Calculated properties

| compound | system | functional | remark | axial component b of the ¹⁸¹Ta hyperfine tensor (A∥ = A_iso + 2b) [MHz] |
|---|---|---|---|---|
| monoclinic ZrO2 | complex of Ta replacing Zr and an O-site vacancy, charge 0, spin 1/2, on the O site with 4 Zr at a mean 2.21 Å, about C1 symmetry, nucleus: Ta with 6 O at 2.03 to 2.22 Å, part of the defect and with the most spin | HSE06 | transition-metal guests' couplings missed their lab check; the orbital term is left out, and may be large; the isotropic part lacks core polarization; in a test radical the isotropic part was over 25% off the all-electron value | -55.2 |